formula & symmetry & system & functional & surface energy [J/m²] \\
\hline
MgNH(11-20) surface & P6/m & top layer 2 H, then MgNH & DFT-r2SCAN & 0.56 \\
orthorhombic Gd2Si2O7(100) surface & Pnma & top layer 2 O, then Si & DFT-r2SCAN & 1.01 \\
MgGa2F6 & C2/c & (11-1) surface, ending in F (out of MgF) over Mg (out of MgF) and 3 F & DFT-r2SCAN & 0.35 \\
cryolite-type Na3AlH6(10-1) surface & - & top layer H, then H, H and Na3Al & DFT-r2SCAN & 0.48 \\